DFT results

| Crystal | Space group | Case | Functional | Result |
|---|---|---|---|---|
| NASICON-type RbZr2(PO4)3 | - | chlorine on the oxygen site, Wyckoff position 36f (0.05, 0.21, 0.2) | hybrid DFT (HSE06) | transition level above valence band (+1/-1) 4.26 eV; transition level below conduction band (+1/-1) 2.07 eV |
| TiCrAs2 | #164 | (10-10) surface, As-terminated, with Ti beneath | DFT (r2SCAN) | outer atoms move out from slab middle (As) 0.01 Å |